Compound  Space group  System  Functional  Work function [eV]
Sm4Mg3Al (11-20)  R-3m  -  r2SCAN  3.41
Hf3O (10-10)  R-3c  -  r2SCAN  3.20
SmMgCo  Cmcm  (150) surface  r2SCAN  3.35
TaCu (102)  P4/nmm  -  r2SCAN+rVV10  4.51